First-principles data

crystal	symmetry	case	theory	remark	result	measured
copper metagermanate (CuGeO₃)	-	2D slab	DFT-PBEsol	-	electron affinity 6.04 eV	-
SrAg₂Al₃	P6/mmm	Zn substitutional on Ag, site fraction 1/12	r²SCAN+SOC	doubtful: it includes the strain energy of another functional's geometry	energy of substitution 0.12 eV	-
V₆IrRh₃	Amm2	-	DFT (r2SCAN)	-	density of states within about 0.4 eV of the Fermi energy 1.009 states/eV per atom; enthalpy of mixing ΔH_mix from the I4/mmm end members V₃Rh₂ and V₃Ir₂ -3.358 meV per atom	-
TaMo₃S₄Se₄	-	P substitutional on S (site 2 of 4) in a sheet, site fraction 1/12	DFT (r2SCAN)	doubtful	WF 5.58 eV	-
stannite Cu2CdSnSe4	I-42m	As substituting for Se, 1 in 16	AM05	doubtful: it includes the strain energy of another functional's geometry	energy of substitution 1.01 eV	-
Fe11Si5	Pm-3m	-	DFT (r2SCAN)	-	unit cell dimension a 5.536 Å	-
Zr₂TiAl	Fm3̄m	-	DFT-PBEsol	-	net magnetization 0.38 μB/atom	-
CdZn4SSe4	I-4m2	(100) surface, 4.0 Å film	hybrid DFT (HSE06)	-	surface energy γ 0.28 J/m²	-
Co₃Se₄O₁₀Cl₂	C2/m	Ga substitutional on Co (site 1 of 2), site fraction 1/6	vdW-DF2	doubtful: it includes the strain energy of another functional's geometry	energy of substitution -2.24 eV	-
Ba₂AgCu	P1̄	neutral Ba vacancy defect (7-fold site), 32-atom simulation cell, with respect to the elemental phases	DFT (r2SCAN)	-	defect formation enthalpy ΔHf 1.61 eV	-
ordered SnS₀.₂₅Se₁.₇₅	-	Bi substitutional on Se (site 7 of 7) in a sheet, site fraction 1/21	SCAN+rVV10	doubtful	WF 5.81 eV	-
TeAs₂	P3̄m1	-	DFT (r2SCAN)	-	theoretical ε(lowest unoccupied) − ε(highest occupied) 0.000 eV	-
Si4TeS7	P1	-	r²SCAN+D3(BJ)	-	volume per atom 26.1 Å³ per atom	-
(001) Au₃InSbBi surface	P2₁/m	film 8.8 angstroms in thickness	DFT (LDA)	doubtful: it includes the strain energy of another functional's geometry	surface energy γ 0.52 J/m²	-
(100) SrAuP surface	I4̄m2	film 6.4 angstroms in thickness	DFT (r2SCAN)	-	density of states within about 0.2 eV of the Fermi energy 0.566 states/eV per atom	-
TiNi₄Al₅	P4/mmm	Ag substitutional on Ni (site 2 of 2), site fraction 1/16	DFT (r2SCAN)	-	energy of substitution 1.79 eV	-
scheelite hafnium germanate	-	Ir substitutional on Hf, site fraction 1/10	hybrid DFT (HSE06)	-	unit cell dimension a 4.844 Å; cell parameter along the c axis 10.57 Å; mean distance between the dopant and its 8 nearest neighbours 2.229 Å; relative variation of the volume per atom 0.217 %	-
ZrNb₃O₆	R3̄	Ti substitutional on Nb, site fraction 1/12	DFT (r2SCAN)	-	total spin magnetic moment of the cell 1 Bohr magnetons; largest on-site spin moment 0.267 Bohr magnetons	-
(001) CaMgAuAl surface	C2/m	film 7.6 angstroms in thickness	DFT (r2SCAN)	-	density of states within about 0.2 eV of the Fermi energy 0.432 states/eV per atom	-
Ga2Te3	Cm	neutral Ga vacancy, 35-atom cell, Te-rich	DFT-PBEsol	-	defect formation enthalpy ΔHf 0.74 eV	-
ZrTa₂NbN₄	P4mm	Hf substitutional on Zr, site fraction 1/4	DFT-PBEsol	-	density of states within about 0.4 eV of the Fermi energy 0.377 states/eV per atom	-
(101) ScCuOS surface	P4/nmm	film 13.2 angstroms in thickness	HISS	doubtful: it includes the strain energy of another functional's geometry	surface energy γ 0.19 J/m²	-
TiPt5	Cmmm	(100) surface, 5.8 Å film	DFT (r2SCAN)	-	nearest-neighbor distance averaged over all atoms 2.675 Å; slab thickness d between the centres of the outermost atoms 3.816 Å; minimum distance between any two atoms 2.637 Å	-
(001) Ga₄SiO₈ surface	C2/m	film 7.5 angstroms in thickness	r²SCAN+D3(BJ)	-	electron affinity 5.29 eV	-
Pd2Bi	Cmc21	-	HISS	-	theoretical bandgap energy 0.00 eV	Pd2Bi (B8_1, P63/mmc): band gap 0 eV (a metal, no gap)
Al₇P₄As₂Sb	R3m	neutral P vacancy defect (site 3 of 4), 56-atom simulation cell, with respect to the elemental phases	r²SCAN+D4	-	defect formation enthalpy ΔHf 4.39 eV	-
Zr₃S₄Se₂	P3̄m1	-	DFT (LDA)	-	theoretical widest band gap in the vicinity of the Fermi level 0.468 eV; theoretical ε(lowest unoccupied) − ε(highest occupied) 0.468 eV	-
BaPtNiAl5	Imm2	-	DFT-PBEsol	-	volume per atom 18.7 Å³ per atom	-
(100) AgCu₂Al surface	Pmmn	film 8.6 angstroms in thickness	r²SCAN+rVV10	-	WF 4.86 eV	-
Mg₂MoPd₉	P4/mmm	neutral Mo vacancy defect, periodic cell with 48 atoms	hybrid DFT (HSE06)	-	density of states within about 0.4 eV of the Fermi energy 0.610 states/eV per atom	-
Ge₆SnSe₈	R3̄	-	rVV10	-	compression modulus 28 GPa	-
ordered Hg₀.₂Zn₀.₈S₀.₈Se₀.₂	Cm	neutral Zn vacancy defect (site 4 of 4), periodic cell with 30 atoms	hybrid DFT (HSE06)	-	theoretical widest band gap in the vicinity of the Fermi level 1.818 eV; theoretical ε(lowest unoccupied) − ε(highest occupied) 0.000 eV	-